Calculated properties

Within optB88-vdW, the (001) facet of monoclinic Sc2Ta3C4 in C2/m (13.7-Å-thick slab) is found to have a calculated band gap of 0.00 eV.
Within HSE06 hybrid DFT, the (100) facet of monoclinic NbV6Mo2 in C2/m (9.1-Å-thick slab) is found to have a work function φ of 3.90 eV.